DFT results

Within PBEsol, NiPdSi (space group P4/nmm) is found to have a bulk modulus B of 208 GPa.
Within r2SCAN+D3(BJ), C12H12Cl4N2Ni (space group P-1) (remark: doubtful) is found to have an orientationally averaged effective hole mass (harmonic average) of 4.064 m₀.